{"compound": "Ag2Te2S", "space_group": "C2/m", "system": "+3% uniaxial strain along [010], other dimensions held", "method": "PET-OMat-S (machine-learned potential)", "strain energy Es [meV per atom]": 4.366, "uniaxial tensile stress (negative in compression) [GPa]": 1.623}
{"compound": "Ru4CoNi3", "space_group": "Imm2", "method": "PET-OMat-S (machine-learned potential)", "E_form [eV per atom]": 0.2}
{"compound": "Rb2NaNiF6", "space_group": "Fm-3m", "method": "PBEsol", "mean density of states in a window of roughly ±0.2 eV centred on EF [states/eV per atom]": 0.479, "spin polarization near EF [%]": 100, "maximum spin magnetic moment on a single atom [μB]": 0.772}
{"compound": "SrSnZr2O6", "space_group": "R3", "method": "HSE06+BSE", "binding energy Eb of the lowest-energy direct exciton [eV]": 0.476, "lowest bright exciton energy [eV]": 3.752, "refractive index at 589 nm including excitonic effects": 2.225}
{"compound": "NiPtBi3", "space_group": "P21/m", "system": "-1.5% uniaxial strain along [001]", "method": "PBEsol", "mean density of states in a window of roughly ±0.2 eV centred on EF [states/eV per atom]": 0.534, "strain energy Es [meV per atom]": 0.876, "uniaxial tensile stress (negative in compression) [GPa]": -0.703}
{"compound": "Ag2SbF8", "space_group": "C2/m", "method": "r2SCAN+D3(BJ)", "E_form [eV per atom]": -2.0}
{"compound": "SrCaSnO4", "space_group": "Cmcm", "method": "vdW-DF2", "remark": "doubtful: it includes the strain energy of another functional's geometry", "E_form [eV per atom]": -2.6}
{"compound": "Pt5Ni", "space_group": "Cmmm", "method": "r2SCAN", "remark": "doubtful: two programs disagree under PBEsol", "absorption index k at 589 nm": 5.000}
{"compound": "NbSi7C8", "space_group": "P3m1", "method": "r2SCAN", "unit cell dimension a [Å]": 3.105, "c-axis lattice parameter [Å]": 20.70, "theoretical density [g/cm³]": 3.705, "average nearest-neighbor distance ⟨dNN⟩ [Å]": 1.901}
{"compound": "Nb4Pb3", "space_group": "I4/mmm", "method": "rMS-RPBEl", "mean density of states in a window of roughly ±0.2 eV centred on EF [states/eV per atom]": 0.660}
{"compound": "KAlTe2", "space_group": "P4_2/m", "method": "mBJ", "directionally averaged hole effective mass (harmonic mean) [m_0]": 1.152}
{"compound": "ordered Cs2PdTe1.5Se0.5", "space_group": "Cmc2_1", "system": "ordered, space group Cm, 50% unlike pairs", "method": "HSE06", "E − E(Pm ordering) [meV per atom]": 2.393}
{"compound": "IrSn2", "space_group": "Fm-3m", "system": "+0.8% (001) biaxial strain", "method": "r2SCAN", "calculated electronic band gap [eV]": 0.0, "measured": "unstrained IrSn2 (Fm-3m): band gap = 0 eV (a metal, no gap)"}
{"compound": "ScWB2", "space_group": "Amm2", "method": "PET-OMat-S (machine-learned potential)", "E_form [eV per atom]": -0.5}
{"compound": "Ba2YAgO4", "space_group": "P4/mmm", "method": "HSE06", "calculated electronic band gap [eV]": 3.2}
{"compound": "MgTe", "space_group": "R3m", "method": "HSE06", "elastic constant C33 [GPa]": 60.93, "elastic constant C44 [GPa]": 11.59, "isotropic Poisson ratio (VRH)": 0.340, "vL (polycrystal) [km s⁻¹]": 3.827, "transverse sound velocity vt of the polycrystalline aggregate [km s⁻¹]": 1.883, "θD from the mean sound velocity [K]": 194.8}
{"compound": "Ruddlesden-Popper Ba2SnO4", "space_group": "I4/mmm", "system": "+2% axial strain along [110] at fixed cross-section", "method": "r2SCAN", "calculated direct gap Eg,dir [eV]": 3.590}
{"compound": "BaMg2AsBi", "space_group": "Cm", "system": "ordered, space group Cm, 61% unlike pairs", "method": "HSE12", "calculated electronic band gap [eV]": 1.5}
{"compound": "cubic PuAl3", "system": "(001)-plane biaxial strain: +4.5%, cell clamped out of plane", "method": "rVV10", "mean density of states in a window of roughly ±0.4 eV centred on EF [states/eV per atom]": 1.239, "strain energy Es [meV per atom]": 41.90, "mean in-plane stress σ∥ (positive = tensile) [GPa]": 6.764}
{"compound": "KAuTeSe2", "space_group": "C2/c", "method": "PET-OMat-S+D3(BJ) (machine-learned potential)", "E_form [eV per atom]": -0.4}
{"compound": "C3H9ClSn", "space_group": "P2_1/m", "system": "at a pressure of 4 GPa", "method": "r2SCAN+D3(BJ)", "calculated electronic band gap [eV]": 5.4}
{"compound": "C12H11Cl3CoN6", "space_group": "P-1", "method": "SCAN0", "calculated electronic band gap [eV]": 4.8}
{"compound": "SrH2F4", "space_group": "Fddd", "method": "HSE06", "E_form [eV per atom]": -2.8}
{"compound": "RbVN2", "space_group": "Fd-3m", "method": "PBEsol", "polycrystalline shear modulus in the Voigt-Reuss-Hill approximation [GPa]": 37.15, "isotropic Young's modulus in the Voigt–Reuss–Hill (VRH) scheme [GPa]": 100.3, "elastic constant C11 [GPa]": 141.3, "elastic constant C12 [GPa]": 96.13, "elastic constant C44 [GPa]": 51.86}
{"compound": "CoPt", "space_group": "P-3m1", "system": "+0.5% (0001) biaxial strain", "method": "PBEsol", "unit cell dimension a [Å]": 2.673, "c-axis lattice parameter [Å]": 8.497, "theoretical density [g/cm³]": 16.05, "average nearest-neighbor distance ⟨dNN⟩ [Å]": 2.501, "shortest Co nearest-neighbour distance [Å]": 2.395, "longest Co bond length in the first coordination shell [Å]": 2.673, "measured": "unstrained CoPt (P4/mmm): density = 15.5 g/cm³ (permanent magnet grade)"}
{"compound": "La2PdZnO6", "space_group": "R-3", "method": "HSE06", "electron band mass [m_0]": 1.08}
{"compound": "UAuP2", "space_group": "I4/mmm", "method": "PBEsol", "calculated electronic band gap [eV]": 0.0}
{"compound": "Ti2TaFe", "space_group": "P4/mmm", "method": "LDA", "remark": "doubtful: it includes the strain energy of another functional's geometry", "E_form [eV per atom]": -0.2}
{"compound": "CoCu6", "space_group": "C2/m", "method": "PBEsol+DMFT", "largest long-lived d-shell local moment in the paramagnetic state [μB]": 0.988, "largest instantaneous d-shell magnetic moment [μB]": 1.606, "quasiparticle mass enhancement": 2.339}
{"compound": "Fe2CoGe", "space_group": "F-43m", "system": "+2% uniaxial strain along [001], other dimensions held", "method": "PBEsol+DMFT", "largest long-lived d-shell local moment in the paramagnetic state [μB]": 2.470, "largest instantaneous d-shell magnetic moment [μB]": 2.693}
{"compound": "Ta5CN4", "space_group": "R-3m", "system": "at 1.5 GPa", "method": "HSE06", "cell volume per atom [Å³ per atom]": 11}
{"compound": "YbMnSb2", "space_group": "P4/nmm", "system": "spins 90° spiral", "method": "BLYP", "remark": "4f moments left out", "magnetic moment [μ_B/atom]": 0.0}